Calculated properties

compound & symmetry & theory & result \\
\hline
triclinic Ag$_3$MnBr$_2$Cl$_6$ & P$\bar{1}$ & r²SCAN+U+rVV10 & shortest Mn–Cl bond length 2.28 Å; shortest Ag–Cl bond length 2.48 Å; shortest Ag–Br bond length 2.62 Å \\
Cr(O2)F2 & C2/m & r²SCAN+rVV10 & distance between nearest oxygen atoms 1.31 Å; shortest Cr–F bond length 1.92 Å \\
monoclinic CuNb$_2$Se$_4$S$_2$ & C2/m & r²SCAN+rVV10 & shortest Cu–S bond length 2.26 Å; shortest Cu–Se bond length 2.41 Å; shortest Nb–S bond length 2.47 Å; shortest Nb–Se bond length 2.62 Å \\
triclinic Fe(SO$_4$)$_2$ & P$\bar{1}$ & r²SCAN+rVV10 & shortest S–O bond length 1.43 Å; shortest Fe–O bond length 1.90 Å \\
CsCoPuCl6 & P21 & r²SCAN+U+rVV10 & shortest Co–Cl bond length 2.43 Å; shortest Pu–Cl bond length 2.72 Å; shortest Cs–Cl bond length 3.40 Å \\
hexagonal Ba$_5$Bi$_3$ & P6$_3$/mcm & r²SCAN+rVV10 & shortest Ba–Bi bond length 3.50 Å \\
orthorhombic Sr$_3$Cr$_2$O$_7$ & Cmce & r²SCAN+U & shortest Cr–O bond length 1.88 Å; shortest Sr–O bond length 2.51 Å \\
Fe3(AsO4)2(O2)4 & P-1 & r²SCAN+U & distance between nearest oxygen atoms 1.24 Å; shortest As–O bond length 1.67 Å; shortest Fe–O bond length 1.90 Å \\
hexagonal Ba$_3$Sr$_2$As$_3$ & P6$_3$/mcm & r²SCAN+rVV10 & shortest Ba–As bond length 3.23 Å; shortest Sr–As bond length 3.40 Å \\
orthorhombic Cs$_2$KU$_2$S$_7$ & Cmcm & r²SCAN+rVV10 & shortest U–S bond length 2.44 Å; shortest Cs–S bond length 3.53 Å; shortest K–S bond length 3.59 Å \\
Y4N2S & C2/m & r2SCAN & shortest Y–N bond length 2.37 Å; shortest Y–S bond length 2.71 Å \\
orthorhombic Mn$_2$FeGa & Imm2 & r2SCAN & shortest Mn–Ga bond length 2.61 Å \\
NbI3 & C2/c & r²SCAN+rVV10 & shortest Nb–I bond length 2.82 Å \\
Sr5P3 & P63/mcm & r²SCAN+rVV10 & shortest Sr–P bond length 3.02 Å \\
monoclinic Fr$_3$BiF$_7$ & Cm & r2SCAN & shortest Bi–F bond length 2.17 Å; shortest Fr–F bond length 2.96 Å \\
monoclinic Cs$_2$UMo$_3$O$_{12}$ & P2/c & r²SCAN+U & shortest Mo–O bond length 1.82 Å; shortest U–O bond length 2.03 Å; shortest Cs–O bond length 3.21 Å \\